We ran B3LYP-D4/C-PCM on the third transition state in the aqueous cleavage of the Y-O bond of Y(OH)2(H2O)-OY(OH)2(H2O) (a cluster model of Y2O3) by H3PO4 (3 further explicit waters, etchant at 1 mol/L, a path on which the metal first binds the new group; at this point: Y-O forms) and found that its Y-O distance (bond to the leaving group) is 2.283 Å, its magnitude of the imaginary frequency is 58 cm-1, its Y-O distance (forming bond) is 2.996 Å and its angle between the forming bond and the bond to the leaving group is 79 degrees.

When the third intermediate in the aqueous cleavage of the Y-O bond of Y(OH)2(H2O)-OSi(OH)3 (a cluster model of a silicate of Y) by HF2⁻ (3 further explicit waters, etchant at 1 mol/L, a path on which the metal first binds the new group; at this point: with the bond whole and a new group other than water on the metal) is calculated with B3LYP-D4/C-PCM, the Y-O distance (bond to the leaving group) is 2.440 Å.

When the first intermediate in the aqueous cleavage of the Y-O bond of Y(OH)2(H2O)-OSi(OH)3 (a cluster model of a silicate of Y) by HF2⁻ (3 further explicit waters, etchant at 1 mol/L, a path on which the metal first binds the new group; at this point: with the bond whole and a new group other than water on the metal) is calculated with B3LYP-D4/C-PCM, the Y-O distance (bond to the leaving group) is 2.257 Å, the Y-F distance (new bond) is 2.136 Å and the angle between the new bond and the bond to the leaving group is 168 degrees.

When Y(OH)F(H₂O)-OY(OH)₂(H₂O)(aq) (before any attack on the bond shown by the dash, its lowest tautomer has a proton moved) is calculated with B3LYP-D4/C-PCM, the Y-O distance (bond to the leaving group) is 2.242 Å.